Simulation summary

chalcopyrite TlCuS<sub>2</sub> by r²SCAN => Im ε<sub>inter</sub> at ħω = 3 eV 4.3, Im ε<sub>inter</sub> at ħω = 5 eV 7.4
MgPdAu<sub>6</sub> [P-6m2] by r²SCAN => Im ε<sub>inter</sub> at ħω = 3 eV 8.2, Im ε<sub>inter</sub> at ħω = 5 eV 4.7
BaIrAs<sub>2</sub> [Cmcm] by r²SCAN => Im ε<sub>inter</sub> at ħω = 0.5 eV 36, Im ε<sub>inter</sub> at ħω = 0.75 eV 34, Im ε<sub>inter</sub> at ħω = 1 eV 27, Im ε<sub>inter</sub> at ħω = 1.25 eV 18, Im ε<sub>inter</sub> at ħω = 1.5 eV 16, Im ε<sub>inter</sub> at ħω = 2 eV 14
BaMgIn<sub>2</sub>Sn [Imm2] by r²SCAN => Im ε<sub>inter</sub> at ħω = 0.5 eV 40, Im ε<sub>inter</sub> at ħω = 0.75 eV 26, Im ε<sub>inter</sub> at ħω = 1 eV 25, Im ε<sub>inter</sub> at ħω = 1.25 eV 26, Im ε<sub>inter</sub> at ħω = 1.5 eV 23, Im ε<sub>inter</sub> at ħω = 2 eV 25
LiMg<sub>2</sub>In<sub>3</sub> [Cmmm] by r²SCAN => Im ε<sub>inter</sub> at ħω = 3 eV 11, Im ε<sub>inter</sub> at ħω = 5 eV 1.4
SrPdIn<sub>5</sub> [P4/mmm] by r²SCAN => Im ε<sub>inter</sub> at ħω = 0.5 eV 68, Im ε<sub>inter</sub> at ħω = 0.75 eV 56, Im ε<sub>inter</sub> at ħω = 1 eV 52, Im ε<sub>inter</sub> at ħω = 1.25 eV 44, Im ε<sub>inter</sub> at ħω = 1.5 eV 36, Im ε<sub>inter</sub> at ħω = 2 eV 19
Y<sub>8</sub>Ge<sub>3</sub>AsS<sub>4</sub> [R-3m] by r²SCAN => Im ε<sub>inter</sub> at ħω = 0.5 eV 3.2, Im ε<sub>inter</sub> at ħω = 0.75 eV 5.1, Im ε<sub>inter</sub> at ħω = 1 eV 6.5, Im ε<sub>inter</sub> at ħω = 1.25 eV 9.5, Im ε<sub>inter</sub> at ħω = 1.5 eV 11, Im ε<sub>inter</sub> at ħω = 2 eV 9.4
La<sub>12</sub>Ni<sub>6</sub>Sb [Im-3] by r²SCAN => Im ε<sub>inter</sub> at ħω = 3 eV 13, Im ε<sub>inter</sub> at ħω = 5 eV 5.8
ScHfAs2 [I41/amd] by r²SCAN => Im ε<sub>inter</sub> at ħω = 3 eV 11, Im ε<sub>inter</sub> at ħω = 5 eV 11
LaCoRh<sub>2</sub>B [P4/mmm] by r²SCAN => Im ε<sub>inter</sub> at ħω = 3 eV 13, Im ε<sub>inter</sub> at ħω = 5 eV 11
Ba<sub>3</sub>Au<sub>4</sub>Al<sub>2</sub> [C2/m] by r²SCAN => Im ε<sub>inter</sub> at ħω = 0.5 eV 69, Im ε<sub>inter</sub> at ħω = 0.75 eV 50, Im ε<sub>inter</sub> at ħω = 1 eV 31, Im ε<sub>inter</sub> at ħω = 1.25 eV 23, Im ε<sub>inter</sub> at ħω = 1.5 eV 18, Im ε<sub>inter</sub> at ħω = 2 eV 11
Mg<sub>4</sub>NiBi [Immm] by r²SCAN => Im ε<sub>inter</sub> at ħω = 3 eV 16, Im ε<sub>inter</sub> at ħω = 5 eV 3.5
BaPt<sub>2</sub>Sb<sub>2</sub> [P2<sub>1</sub>/m] by r²SCAN => Im ε<sub>inter</sub> at ħω = 0.5 eV 49, Im ε<sub>inter</sub> at ħω = 0.75 eV 26, Im ε<sub>inter</sub> at ħω = 1 eV 28, Im ε<sub>inter</sub> at ħω = 1.25 eV 21, Im ε<sub>inter</sub> at ħω = 1.5 eV 16, Im ε<sub>inter</sub> at ħω = 2 eV 11
Pd8In2P [P4/mmm] by r²SCAN => Im ε<sub>inter</sub> at ħω = 3 eV 11, Im ε<sub>inter</sub> at ħω = 5 eV 5.3
LaY<sub>5</sub>Al<sub>6</sub> [Immm] by r²SCAN => Im ε<sub>inter</sub> at ħω = 3 eV 14, Im ε<sub>inter</sub> at ħω = 5 eV 3.6
vanadium(IV) sulfide (VS<sub>2</sub>) [R-3m] by r²SCAN+rVV10 => Im ε<sub>inter</sub> at ħω = 3 eV 4.8, Im ε<sub>inter</sub> at ħω = 5 eV 11
Ru<sub>2</sub>NbIn [Fm-3m] by r²SCAN => Im ε<sub>inter</sub> at ħω = 3 eV 40, Im ε<sub>inter</sub> at ħω = 5 eV 11
ordered Zr<sub>0.5</sub>Ti<sub>0.5</sub>In<sub>0.5</sub>Al<sub>0.5</sub> [P4mm] by r²SCAN => Im ε<sub>inter</sub> at ħω = 3 eV 14, Im ε<sub>inter</sub> at ħω = 5 eV 12
Y<sub>3</sub>As<sub>2</sub>P [P-3m1] by r²SCAN => Im ε<sub>inter</sub> at ħω = 0.5 eV 0.70, Im ε<sub>inter</sub> at ħω = 0.75 eV 0.36, Im ε<sub>inter</sub> at ħω = 1 eV 6.2, Im ε<sub>inter</sub> at ħω = 1.25 eV 10, Im ε<sub>inter</sub> at ħω = 1.5 eV 12, Im ε<sub>inter</sub> at ħω = 2 eV 9.8
Ba<sub>2</sub>Mg<sub>6</sub>PdGa [R-3m] by r²SCAN => Im ε<sub>inter</sub> at ħω = 3 eV 7.9, Im ε<sub>inter</sub> at ħω = 5 eV 2.6
TiAuSi [Pnma] by r²SCAN => Im ε<sub>inter</sub> at ħω = 3 eV 14, Im ε<sub>inter</sub> at ħω = 5 eV 11
ordered Hf<sub>0.5</sub>Ti<sub>0.5</sub>Fe [P4/mmm] by r²SCAN => Im ε<sub>inter</sub> at ħω = 0.5 eV 25, Im ε<sub>inter</sub> at ħω = 0.75 eV 23, Im ε<sub>inter</sub> at ħω = 1 eV 20, Im ε<sub>inter</sub> at ħω = 1.25 eV 18, Im ε<sub>inter</sub> at ħω = 1.5 eV 21, Im ε<sub>inter</sub> at ħω = 2 eV 34
Sn2Cu2ScLa [P-3m1, No. 164] by r²SCAN => Im ε<sub>inter</sub> at ħω = 0.5 eV 28, Im ε<sub>inter</sub> at ħω = 0.75 eV 23, Im ε<sub>inter</sub> at ħω = 1 eV 23, Im ε<sub>inter</sub> at ħω = 1.25 eV 17, Im ε<sub>inter</sub> at ħω = 1.5 eV 16, Im ε<sub>inter</sub> at ħω = 2 eV 16
TiCrGaC [P-6m2] by r²SCAN => Im ε<sub>inter</sub> at ħω = 3 eV 16, Im ε<sub>inter</sub> at ħω = 5 eV 13